Simulation summary

r²SCAN gives CuAl3O6 (R-3) (remark: the magnetic order is undecided) a net moment of 0.20 μB/atom.

r²SCAN predicts that orthorhombic Ca₃Au₂Ga₉ (Immm) has a net moment of 0.00 μB/atom.

r²SCAN gives orthorhombic bismuth tungstate (Aea2) a net moment of 0.00 μB/atom.

r²SCAN gives GeSi39C40 (P3m1) a net moment of 0.00 μB/atom.

r²SCAN+rVV10 gives Pb3Ir2S3 (R-3) a net moment of 0.00 μB/atom.

r²SCAN gives Na2V2As2O (I4/mmm) a net moment of 0.00 μB/atom.

r²SCAN predicts that rhombohedral Mg₂Ni₃Pt (R3̄m) (remark: the magnetic order is undecided) has a net moment of 0.18 μB/atom.

HSE06 predicts that triclinic Zn₁₅PtHf₁₆O₄₈ (P1) has a net moment of 0.00 μB/atom.